At the LDA level, an Ag substitutional on Al in rock-salt AlN (1 out of 27) (remark: doubtful: it includes the strain energy of another functional's geometry) shows a substitution energy of 8.3 eV.